Simulation summary

Crystal  Space group  Case  Functional  Calculated electronic band gap [eV]
MnGeTe3  R-3  spins alternating (10-10) planes  HSE06  0.00